Simulation summary

| crystal | system | theory | remark | result |
|---|---|---|---|---|
| interstitial H atom in the vicinity of the a-Al₂O₃/a-In₃GaZn₂O₈ interface | 0.2 Å into the amorphous Al2O3 from interface 2, bonded to 1 O at charge +1, bonded to 1 Ga at charge -1 | TASK | one site in one model; a metastable level in HSE06; the H stays a proton, with its electrons on the stack's own atoms; the same calculation in HSE06 missed its lab check | Fermi level above the amorphous In₃GaZn₂O₈ VBM at which charge states 0 and -1 have equal formation energy 1.30 eV |
| Zn on Hf's site near the interface of amorphous HfO2 on amorphous In3GaZn2O8 | 5.8 Å into the amorphous HfO2 from interface 2, at a site bonded to 6 O | HISS | one site in one model; the same calculation in HSE06 missed its lab check | Fermi level above the amorphous In₃GaZn₂O₈ VBM at which charge states 0 and -2 have equal formation energy 1.76 eV |